BaLaON [P2_1/c, monoclinic] by PBE -> D_calc 5.45 g/cm3, E_hull (compound itself excluded from the hull) 43 meV/atom, energy of cohesion 5.49 eV per atom
Cs2PbCrCl6 [I4/m, tetragonal] by r²SCAN+rVV10 -> volume 30.0 Å³ per atom
Ba4InNbO8 [Cmmm, orthorhombic] by derived from the RPA on the volume (on PBEsol's orbitals) -> theoretical density from the RPA equilibrium volume 6.36 g/cm3
KCaInSb2 [Cmme] by r²SCAN+rVV10 -> E_f -0.63 eV per atom
Ba2PbO4 [I4/mmm] by HSE06+D3 -> magnetic moment per atom 0.00 μB/atom
AcHBr2 [P6_3/mmc, hexagonal] by HSE06 -> calculated bandgap 5.31 eV
KAlC [P4/nmm, tetragonal] by r2SCAN -> maximum local moment m_max 0.10 μB, unsigned degree of spin polarisation at EF 30 %
LiRhSnO4 [Imma] by the RPA on the volume (on PBEsol's orbitals) -> RPA equilibrium volume 11.67 Å³ per atom
LaPd2Ge2 [P4/nmm, tetragonal], spin polarization neglected by r2SCAN -> D_calc 8.46 g/cm3, energy of cohesion 4.86 eV per atom, density of states at the Fermi level 0.528 per eV per atom
CuMgScS3 [R3m, rhombohedral] by r²SCAN+rVV10 -> volume 18.0 Å³ per atom
Ag2CuV2F14 [P2_1, monoclinic] by r²SCAN+U+rVV10 -> E_f -2.32 eV per atom
TcN4Cl2 [I4/mmm, tetragonal] by r²SCAN+rVV10 -> maximum local moment m_max 0.51 μB, μ_0M_s 0.00 T, unsigned degree of spin polarisation at EF 0.0 %, ferromagnetic stabilization energy relative to the lowest competing magnetic order -6 meV per magnetic atom